Simulation summary

| Formula | Space group | Functional | Result |
|---|---|---|---|
| CsNaPbO3 | C2/c | r2SCAN+rVV10 | density 6.33 g/cm3; energy relative to competing phases 42 meV per atom; atomization energy per atom 3.70 eV/atom |
| Mo₂Ta₂Ca₃O₁₂ | Pm, #6 | r2SCAN+U | density 6.07 g/cm3; energy relative to competing phases 35 meV per atom |